DFT results

post-perovskite NaCoF3 was studied in HSE06 hybrid DFT, where its calculated least direct gap equals 5.00 eV.
CuCoV4O12 (P1) was studied in HSE06 hybrid DFT, where its calculated least direct gap equals 2.71 eV.
Within HSE06 hybrid DFT, C12H14MoO3Si (P-1) is found to have a calculated least direct gap of 3.76 eV and a calculated band gap with spin-orbit coupling of 3.71 eV.
K4SrCl6 (R-3c) was studied in HSE06 hybrid DFT, where its calculated least direct gap equals 6.49 eV and its calculated band gap with spin-orbit coupling equals 6.45 eV.
Within HSE06 hybrid DFT, Cs3LaF7 (Cm) is found to have a calculated least direct gap of 1.76 eV.
Within HSE06 hybrid DFT, Sr4Ti3Nb2O15 (R-3m) is found to have a calculated least direct gap of 3.19 eV and a calculated band gap with spin-orbit coupling of 3.10 eV.
Within HSE06 hybrid DFT, C4H2N3O4Rb (P21/c) is found to have a calculated least direct gap of 5.01 eV and a calculated band gap with spin-orbit coupling of 5.01 eV.
Y2Se2S (C2/m) was studied in HSE06 hybrid DFT, where its calculated least direct gap equals 2.57 eV and its calculated band gap with spin-orbit coupling equals 2.17 eV.